First-principles data

crystal  symmetry  case  theory  remark  result
LiPdAl2  Fm-3m  cell and coordinates from the r²SCAN meta-GGA  HSE06 + Boltzmann transport with a constant relaxation time  the same calculation in r2SCAN missed its lab check on Hall coefficients for a constant mean free path  ordinary low-field Hall coefficient RH at 295 K (negative for electrons) 1.63 ×10⁻¹⁰ m³/C
LaMg2Cu9  P6_3/mmc  cell and coordinates from the r²SCAN meta-GGA  r²SCAN+SOC + Boltzmann transport with a constant relaxation time  the same calculation in r2SCAN missed its lab check on Hall coefficients for a constant mean free path  ordinary low-field Hall coefficient RH for B ∥ a at 295 K (negative for electrons) 3.69 ×10⁻¹⁰ m³/C; weak-field ordinary Hall constant at 295 K for a c-axis field (positive if hole-like) -4.27 ×10⁻¹⁰ m³/C; orientation-averaged normal Hall coefficient at 295 K (low field, negative for n-type conduction) 1.04 ×10⁻¹⁰ m³/C
ZrCuSi2  P4/nmm  cell and coordinates from the r²SCAN meta-GGA  r²SCAN+SOC + Boltzmann transport with a constant mean free path  the same calculation in r2SCAN missed its lab check  ordinary low-field Hall coefficient RH for B ∥ a at 295 K (negative for electrons) 6.61 ×10⁻¹⁰ m³/C; weak-field ordinary Hall constant at 295 K for a c-axis field (positive if hole-like) 1.66 ×10⁻¹⁰ m³/C; orientation-averaged normal Hall coefficient at 295 K (low field, negative for n-type conduction) 4.96 ×10⁻¹⁰ m³/C
dhcp La  P63/mmc  r2SCAN structure  LAK + Boltzmann transport with a constant relaxation time  the same calculation in r2SCAN missed its lab check on Hall coefficients for a constant mean free path; the structure isn't fully relaxed; the lattice has imaginary phonons at 295 K in one or more functionals  ordinary low-field Hall coefficient RH for B ∥ a at 295 K (negative for electrons) 0.060 ×10⁻¹⁰ m³/C; weak-field ordinary Hall constant at 295 K for a c-axis field (positive if hole-like) -2.71 ×10⁻¹⁰ m³/C; orientation-averaged normal Hall coefficient at 295 K (low field, negative for n-type conduction) -0.864 ×10⁻¹⁰ m³/C
YZnSn  P6_3/mmc  cell and coordinates from the r²SCAN meta-GGA  PBEsol + Boltzmann transport with a constant mean free path  the same calculation in r2SCAN missed its lab check  ordinary low-field Hall coefficient RH for B ∥ a at 295 K (negative for electrons) -20.3 ×10⁻¹⁰ m³/C; weak-field ordinary Hall constant at 295 K for a c-axis field (positive if hole-like) 1.84 ×10⁻¹⁰ m³/C; orientation-averaged normal Hall coefficient at 295 K (low field, negative for n-type conduction) -12.9 ×10⁻¹⁰ m³/C
LuNiAl2  Cmcm  r2SCAN-relaxed structure, a < c < b  LAK + Boltzmann transport with a constant relaxation time  the same calculation in r2SCAN missed its lab check on Hall coefficients for a constant mean free path; a component's sign depends on the scattering that is assumed; so anisotropic that a polycrystal's value can lie far from the mean  ordinary low-field Hall coefficient RH for B ∥ a at 295 K (negative for electrons) 0.028 ×10⁻¹⁰ m³/C; low-field ordinary Hall constant at 295 K for a field applied along the b direction (positive if hole-like) 2.25 ×10⁻¹⁰ m³/C; weak-field ordinary Hall constant at 295 K for a c-axis field (positive if hole-like) 3.01 ×10⁻¹⁰ m³/C; orientation-averaged normal Hall coefficient at 295 K (low field, negative for n-type conduction) 1.76 ×10⁻¹⁰ m³/C
La4Al5Br2  Cmmm  at the r2SCAN equilibrium geometry, lattice constants ordered c < a < b  r²SCAN + Boltzmann transport with a constant mean free path  this method missed its lab check; so anisotropic that a polycrystal's value can lie far from the mean  ordinary low-field Hall coefficient RH for B ∥ a at 295 K (negative for electrons) -8.27 ×10⁻¹⁰ m³/C; low-field ordinary Hall constant at 295 K for a field applied along the b direction (positive if hole-like) -6.04 ×10⁻¹⁰ m³/C; weak-field ordinary Hall constant at 295 K for a c-axis field (positive if hole-like) -6.87 ×10⁻¹⁰ m³/C; orientation-averaged normal Hall coefficient at 295 K (low field, negative for n-type conduction) -7.06 ×10⁻¹⁰ m³/C
CaRhIn  Pnma  r2SCAN structure, axes b < a < c  PBEsol + Boltzmann transport with a constant relaxation time  the same calculation in r2SCAN missed its lab check on Hall coefficients for a constant mean free path; a component's sign depends on the scattering that is assumed  ordinary low-field Hall coefficient RH for B ∥ a at 295 K (negative for electrons) -0.058 ×10⁻¹⁰ m³/C; low-field ordinary Hall constant at 295 K for a field applied along the b direction (positive if hole-like) -3.51 ×10⁻¹⁰ m³/C; weak-field ordinary Hall constant at 295 K for a c-axis field (positive if hole-like) 0.386 ×10⁻¹⁰ m³/C; orientation-averaged normal Hall coefficient at 295 K (low field, negative for n-type conduction) -1.06 ×10⁻¹⁰ m³/C
YHg3  P6_3/mmc  cell and coordinates from the r²SCAN meta-GGA  HSE06 + Boltzmann transport with a constant relaxation time  the same calculation in r2SCAN missed its lab check on Hall coefficients for a constant mean free path; the mean Hall coefficient's sign depends on the scattering that is assumed  ordinary low-field Hall coefficient RH for B ∥ a at 295 K (negative for electrons) -1.42 ×10⁻¹⁰ m³/C; weak-field ordinary Hall constant at 295 K for a c-axis field (positive if hole-like) -0.135 ×10⁻¹⁰ m³/C; orientation-averaged normal Hall coefficient at 295 K (low field, negative for n-type conduction) -0.989 ×10⁻¹⁰ m³/C
Ba5Pb3  I4/mcm  cell and coordinates from the r²SCAN meta-GGA  HSE06 + Boltzmann transport with a constant mean free path  the same calculation in r2SCAN missed its lab check; the structure isn't fully relaxed; its Fermi surface is small, so slight doping could change this greatly; so anisotropic that a polycrystal's value can lie far from the mean  ordinary low-field Hall coefficient RH for B ∥ a at 295 K (negative for electrons) -133 ×10⁻¹⁰ m³/C; weak-field ordinary Hall constant at 295 K for a c-axis field (positive if hole-like) 271 ×10⁻¹⁰ m³/C; orientation-averaged normal Hall coefficient at 295 K (low field, negative for n-type conduction) 1.77 ×10⁻¹⁰ m³/C
Lu2Ni3Si5  Ibam  at the r2SCAN equilibrium geometry, lattice constants ordered c < a < b  r²SCAN+SOC + Boltzmann transport with a constant mean free path  the same calculation in r2SCAN missed its lab check  ordinary low-field Hall coefficient RH for B ∥ a at 295 K (negative for electrons) 6.99 ×10⁻¹⁰ m³/C; low-field ordinary Hall constant at 295 K for a field applied along the b direction (positive if hole-like) 8.12 ×10⁻¹⁰ m³/C; weak-field ordinary Hall constant at 295 K for a c-axis field (positive if hole-like) 9.59 ×10⁻¹⁰ m³/C; orientation-averaged normal Hall coefficient at 295 K (low field, negative for n-type conduction) 8.23 ×10⁻¹⁰ m³/C
La2Ir7  R-3m  r2SCAN structure  HSE06 + Boltzmann transport with a constant relaxation time  the same calculation in r2SCAN missed its lab check on Hall coefficients for a constant mean free path  ordinary low-field Hall coefficient RH for B ∥ a at 295 K (negative for electrons) 3.31 ×10⁻¹⁰ m³/C; weak-field ordinary Hall constant at 295 K for a c-axis field (positive if hole-like) 1.98 ×10⁻¹⁰ m³/C; orientation-averaged normal Hall coefficient at 295 K (low field, negative for n-type conduction) 2.87 ×10⁻¹⁰ m³/C